Simulation summary

Within N12, LaRuIn4 (Pmma) is found to have an electronic DOS in a window of about ±0.4 eV centered on the Fermi energy of 0.505 states/eV per atom.
Within r2SCAN meta-GGA, a neutral Sn vacancy (V_Sn) (site 3 of 3) in tetragonal Sn4GaMg3Sr2 (P-4m2) (supercell size: 30 atoms) is found to have an electronic DOS in a window of about ±0.4 eV centered on the Fermi energy of 0.340 states/eV per atom.
La8Sb3As2S3 (C2/m) was studied in r2SCAN meta-GGA, where its electronic DOS in a window of about ±0.4 eV centered on the Fermi energy equals 0.373 states/eV per atom, its isotropic shear modulus μ (Hill approximation) equals 38.65 GPa, its Hill-averaged Young's modulus equals 97.02 GPa, its mixing energy relative to La8As5S3 and La8Sb5S3 in the R-3m structure equals 30.80 meV/atom, its Poisson's ratio (Hill) equals 0.255 and its longitudinal sound velocity vl (polycrystalline) equals 4.471 km s⁻¹.
tetragonal YbSb2O4Cl (P4/mmm) was studied in BEEF-vdW, where its electronic DOS in a window of about ±0.4 eV centered on the Fermi energy equals 0.359 states/eV per atom.
Within r2SCAN meta-GGA, triclinic Pd8Si2P (P-1) is found to have an electronic DOS in a window of about ±0.4 eV centered on the Fermi energy of 0.309 states/eV per atom.
Within r2SCAN+SOC, neutral interstitial H (H_i) in rhombohedral La2PTe (R-3m) (supercell size: 28 atoms) is found to have an electronic DOS in a window of about ±0.4 eV centered on the Fermi energy of 0.371 states/eV per atom.
Within r2SCAN+SOC, Ga on the Sn site (Ga_Sn) (site 1 of 2) in orthorhombic Sn3Ag12Au (Amm2) (1/6 substitution) is found to have an electronic DOS in a window of about ±0.4 eV centered on the Fermi energy of 0.285 states/eV per atom.
Within HSE06 hybrid DFT, trigonal Al5InP4Sb2 (P3m1) is found to have an electronic DOS in a window of about ±0.4 eV centered on the Fermi energy of 0.056 states/eV per atom.
Au on the Cu site (Au_Cu) in tetragonal Al3CuNi2 (P4/mmm) (1/4 substitution) was studied in GGA-PBEsol, where its electronic DOS in a window of about ±0.4 eV centered on the Fermi energy equals 0.304 states/eV per atom.
Within r2SCAN meta-GGA, a neutral Pt vacancy (Vac_Pt) (site 2 of 5) in tetragonal Au3Pt12V (P4/mmm) (supercell size: 32 atoms) is found to have an electronic DOS in a window of about ±0.4 eV centered on the Fermi energy of 1.052 states/eV per atom.
TaWN (P3m1) was studied in GGA-PBEsol, where its electronic DOS in a window of about ±0.4 eV centered on the Fermi energy equals 0.603 states/eV per atom.
Pb substituting for Ti (next to 10 Pd and 4 Ti) in Ti3Pd5 (P4/mmm) (1 in 12) was studied in r2SCAN meta-GGA, where its electronic DOS in a window of about ±0.4 eV centered on the Fermi energy equals 0.732 states/eV per atom.